Crystal & Symmetry & Functional & Result \\
\hline
PuVO$_3$ & P2$_1$/c & r²SCAN+U & first-neighbor distance r(V–O) 1.96 Å; first-neighbor distance r(Pu–O) 2.35 Å \\
Sc$_3$CrC$_4$ & Immm & r2SCAN & nearest-neighbour C–C distance 1.46 Å; first-neighbor distance r(Cr–C) 2.14 Å; first-neighbor distance r(Sc–C) 2.34 Å \\
CoNi6Sb & P4/mmm & r2SCAN & first-neighbor distance r(Co–Ni) 2.47 Å; nearest-neighbour Ni–Ni distance 2.47 Å; first-neighbor distance r(Ni–Sb) 2.55 Å \\
MgPd5Au6 & Immm & r2SCAN & first-neighbor distance r(Pd–Au) 2.80 Å; first-neighbor distance r(Mg–Pd) 2.83 Å \\
K$_5$BaZrAs$_4$ & Cc & r²SCAN+rVV10 & first-neighbor distance r(Zr–As) 2.60 Å; first-neighbor distance r(K–As) 3.28 Å; first-neighbor distance r(Ba–As) 3.31 Å \\
NdGa$_2$ & P6/mmm & r2SCAN & nearest-neighbour Ga–Ga distance 2.45 Å; first-neighbor distance r(Nd–Ga) 3.27 Å \\
BiZnIn$_2$O$_6$ & R3 & r2SCAN & first-neighbor distance r(Zn–O) 2.08 Å; first-neighbor distance r(In–O) 2.13 Å; first-neighbor distance r(Bi–O) 2.19 Å \\
Ag$_2$TaSbO$_6$ & Fm$\bar{3}$m & r2SCAN & first-neighbor distance r(Sb–O) 1.96 Å; first-neighbor distance r(Ta–O) 1.97 Å; first-neighbor distance r(Ag–O) 2.78 Å \\
Hf$_3$FeN & Cmcm & r2SCAN & first-neighbor distance r(Hf–N) 2.25 Å; first-neighbor distance r(Hf–Fe) 2.60 Å \\
Sr$_2$Mg$_{15}$Zn$_2$ & R$\bar{3}$m & r2SCAN & nearest-neighbour Zn–Zn distance 2.75 Å; nearest-neighbour Mg–Mg distance 2.97 Å; first-neighbor distance r(Sr–Zn) 3.67 Å \\
TlBaScCl$_6$ & P$\bar{3}$1c & r²SCAN+rVV10 & first-neighbor distance r(Sc–Cl) 2.49 Å; first-neighbor distance r(Ba–Cl) 3.07 Å; first-neighbor distance r(Tl–Cl) 3.15 Å \\
TaAsO$_4$ & Pnna & r2SCAN & first-neighbor distance r(As–O) 1.81 Å; first-neighbor distance r(Ta–O) 1.88 Å \\
MgTiPd$_2$Ga$_2$ & P$\bar{3}$m1 & r2SCAN & first-neighbor distance r(Pd–Ga) 2.51 Å; first-neighbor distance r(Ti–Ga) 2.84 Å; first-neighbor distance r(Mg–Ti) 2.93 Å \\
Tl-2212 (Tl$_2$Ba$_2$CaCu$_2$O$_8$) & - & r²SCAN+U & first-neighbor distance r(Cu–O) 1.93 Å; first-neighbor distance r(Tl–O) 1.98 Å; first-neighbor distance r(Ca–O) 2.48 Å; first-neighbor distance r(Ba–O) 2.72 Å \\
AmB$_4$O$_8$ & C2/c & r2SCAN & first-neighbor distance r(B–O) 1.43 Å; first-neighbor distance r(Am–O) 2.28 Å \\
Ni5Rh4Ir & C2/m & r2SCAN & first-neighbor distance r(Ni–Rh) 2.51 Å; first-neighbor distance r(Ni–Ir) 2.58 Å \\
LaPdPtIn & P-3m1 & r2SCAN & first-neighbor distance r(Pd–In) 2.77 Å; first-neighbor distance r(Pt–In) 2.80 Å; first-neighbor distance r(La–Pt) 3.07 Å \\
NiRuGaAl & F$\bar{4}$3m & r2SCAN & first-neighbor distance r(Ni–Al) 2.54 Å; first-neighbor distance r(Ni–Ga) 2.54 Å; first-neighbor distance r(Ru–Ga) 2.54 Å \\
Li$_3$CdGa & P2$_1$/m & r2SCAN & first-neighbor distance r(Li–Ga) 2.65 Å; nearest-neighbour Li–Li distance 2.71 Å; first-neighbor distance r(Li–Cd) 2.76 Å \\
Ba$_2$MgAu$_3$Zn$_4$ & P$\bar{4}$m2 & r2SCAN & first-neighbor distance r(Au–Zn) 2.66 Å; first-neighbor distance r(Mg–Zn) 2.74 Å; first-neighbor distance r(Ba–Au) 3.42 Å \\
Cu2PS3 & Imm2 & r2SCAN & first-neighbor distance r(P–S) 2.10 Å; first-neighbor distance r(Cu–S) 2.30 Å \\
Sc$_2$PdSi & Amm2 & r2SCAN & first-neighbor distance r(Pd–Si) 2.62 Å; first-neighbor distance r(Sc–Si) 2.80 Å; first-neighbor distance r(Sc–Pd) 2.81 Å \\
Hf$_5$CoZn$_4$ & P4/mmm & r2SCAN & first-neighbor distance r(Hf–Co) 2.77 Å; first-neighbor distance r(Hf–Zn) 2.83 Å \\
C$_4$H$_6$ClNO$_6$S$_2$ & P2$_1$2$_1$2$_1$ & r²SCAN+rVV10 & first-neighbor distance r(C–H) 1.09 Å; first-neighbor distance r(C–O) 1.19 Å; first-neighbor distance r(C–N) 1.40 Å; first-neighbor distance r(O–S) 1.43 Å; first-neighbor distance r(C–Cl) 1.75 Å \\